Calculated properties

HSE06 hybrid DFT gives interstitial hydrogen near the interface between amorphous HfO2 and the underlying amorphous InGaZn4O7 (d = 2.7 Å from interface 1 into a-HfO2, bonding: 1 O (q = +1), 1 Ga + 1 Zn (q = -1)) (remark: one site in one model; a metastable level; its depth differs with its charge; this method missed its lab check; includes rebonding) a vertical defect level above the valence band edge of amorphous InGaZn4O7, charge state -1 to 0 of 0.39 eV, an E_rel (q: -1 → 0, after the vertical transition) of 0.87 eV and a 1D configuration coordinate offset ΔQ, charge states 0/-1 of 9.6 amu^½ Å.